Crystal & System & Theory & Remark & Solute binding energy relative to a substitutional site in bulk RuAl, negative if bound [eV] \\
\hline
S substituting for Al at the Σ5 (310)[001] symmetric tilt grain boundary in CsCl-type RuAl & substituting on the most open Al site, one solute atom per 0.84 nm² & DFT-r2SCAN & not checked against measurements & -0.81 \\